Calculated properties

crystal & symmetry & method & B0 [GPa] \\
\hline
Y2Se3 & R-3c & PET-OMat-S (machine-learned potential) & 58 \\
RbNaPb2As2 & P3m1 & MACE-MPA-0 (machine-learned potential) & 22 \\
RhPd8 & I4/mmm & PBEsol & 214 \\
Au2AgZn & P4/mmm & PET-OMat-S (machine-learned potential) & 111 \\